Q: What does DFT (PBEsol) give for orthorhombic TaW2Ti (space group #47)?
A: The lowest zone-center optical phonon frequency (negative if imaginary) is 127.4 1/cm.

Task: estimate the PET-OMAD-S (machine-learned potential) result for B2 LaMg (space group Pm-3m) (+1% biaxial strain in the (110) plane).
Answer: lowest zone-center optical phonon frequency (negative if imaginary) 183.4 1/cm

Q: What does DFT (r2SCAN) give for vacancy-ordered double perovskite Cs2TeCl6 (space group #225) (+1% equibiaxial strain in (001))?
A: The lowest zone-center optical phonon frequency (negative if imaginary) is 42.98 1/cm, the one-third of the trace of the high-frequency dielectric tensor is 3.089, the zero-frequency electronic refractive index (directional average) is 1.758 and the optical birefringence (extraordinary minus ordinary) is 0.000.

Q: What does DFT (LDA) give for monoclinic WGe2SiO8 (space group #12)?
A: The lowest zone-center optical phonon frequency (negative if imaginary) is 150.9 1/cm.

Task: estimate the SevenNet-l3i5+D3(BJ) (machine-learned potential) result for tetragonal Pb2TiSnO6 (space group #123).
Answer: lowest zone-center optical phonon frequency (negative if imaginary) -173.1 1/cm

Q: What does DFT (PBEsol) give for CsHgAs3O6 (space group R3)?
A: The lowest zone-center optical phonon frequency (negative if imaginary) is 43.70 1/cm.

Q: What does PBE+D3(BJ) give for hexagonal ordered W0.5Mo0.5SSe (space group #187) (-0.5% equibiaxial strain in (0001))?
A: The lowest zone-center optical phonon frequency (negative if imaginary) is 32.74 1/cm.

Task: estimate the SevenNet-l3i5 (machine-learned potential) result for tetragonal Sr2LuNbO6 (space group #123).
Answer: lowest zone-center optical phonon frequency (negative if imaginary) -250.6 1/cm

Task: estimate the GFN1-xTB (tight binding) result for trigonal ordered Ga0.5Al0.5As (space group #156).
Answer: lowest zone-center optical phonon frequency (negative if imaginary) 43.75 1/cm

Q: What does AM05 give for hexagonal-diamond Ge (+0.8% uniaxial strain parallel to [11-20])?
A: The lowest zone-center optical phonon frequency (negative if imaginary) is 49.52 1/cm.

Task: estimate the CHGNet 0.3.0 (machine-learned potential) result for trigonal MgCo2O3 (space group #156) (remark: not the ground state).
Answer: lowest zone-center optical phonon frequency (negative if imaginary) 63.43 1/cm

Task: estimate the vdW-DF-cx result for orthorhombic InGaAlSb3 (space group #44).
Answer: lowest zone-center optical phonon frequency (negative if imaginary) 37.40 1/cm